* diffusion of the interstitial H along the coincidence interface of Al3Sc(111) with Ti(0001), 1:4 coincidence cell, rotation angle 0°, Ti strained by -1.6% and -1.6%: DFT (r2SCAN) (remark: this method missed its lab check; an idealized interface) defect segregation energy, E_seg, from the Al3Sc bulk to the boundary (negative for attraction) -1.48 eV
* diffusion of the pair of substitutional Cl and a vacancy on Al sites along the coincidence interface of Al3Sc(111) with Ti-terminated TiN(111), lattices matched 1:4 by surface cells, in-plane rotation 0°, TiN lattice strained to fit by -3.4% and -3.4%: DFT (r2SCAN) (remark: this method missed its lab check; an idealized interface) defect segregation energy, E_seg, from the Al3Sc bulk to the boundary (negative for attraction) -0.01 eV
* diffusion of the pair of substitutional Cu and a vacancy on Al sites along the Σ5 (210)[001] symmetric tilt grain boundary in L12 Al3Sc: DFT (PBEsol) (remark: not checked against measurements) defect segregation energy, E_seg, from the Al3Sc bulk to the boundary (negative for attraction) -1.47 eV
* diffusion of the interstitial N along the coincidence interface of Al3Sc(111) with two sheets of graphene, matched at 3:16 surface cells, rotated by 30°, graphene strained by 1.8% and 1.8%: rev-vdW-DF2 (remark: the same calculation in r2SCAN missed its lab check; an idealized interface) defect segregation energy, E_seg, from the Al3Sc bulk to the boundary (negative for attraction) -0.61 eV